Computed values

## SnO2 (P42/mnm) with P on 4.17% of the Sn sites (1.1×10²¹ cm⁻³), periodic array of neutral dopants, at the undoped r2SCAN lattice, no spin-orbit coupling
HSE06 on r2SCAN geometries results
remark: not checked against measurements
Fermi level above the conduction band edge (undoped host with as many electrons in jellium): 1.356 eV

## added La atom in a-Si3N4, charge +1, mean over cells
PBEsol on r2SCAN geometries results
remark: not checked against measurements; a learned potential made the glass; the guest binds to a flaw of the glass in some cells; a lower path may be missing; an electronic state is unsure
barrier to migrate 10 Å from its lowest site: 6.52 eV